crystal & symmetry & method & remark & energy of mixing from MgF2 and CdF2 in the P42/mnm structure [meV/atom] \\
\hline
MgCd3F8 & Immm & optB86b-vdW & doubtful: it includes the strain energy of another functional's geometry & 16.71 \\
MgCdF4 & I41md & TPSSh & doubtful: it includes the strain energy of another functional's geometry & 30.60 \\
Mg3CdF8 & Immm & optB86b-vdW & doubtful: it includes the strain energy of another functional's geometry & 25.93 \\